{"formula": "Ca₂Rh₃Pt", "sg": "R3̄m", "xc": "PBEsol+DMFT", "largest lasting moment of a d shell in the paramagnet [μB]": 0.125, "largest instantaneous moment of a d shell [μB]": 1.167, "mass enhancement of the quasiparticles": 1.219}
{"formula": "Mn₃GeSn₂", "sg": "P6/mmm", "case": "ferromagnetic order", "xc": "LDA", "net magnetic moment [μB/atom]": 1.06}
{"formula": "Se₃S₂", "sg": "Cc", "xc": "HSE06+D3(BJ)", "calculated band gap [eV]": 2.30}
{"formula": "ScAu₄Sn", "sg": "F4̄3m", "case": "same cell size and shape as ScCu₄Sn", "xc": "PBEsol", "density of states within about 0.2 eV of the Fermi level [states/eV per atom]": 0.599}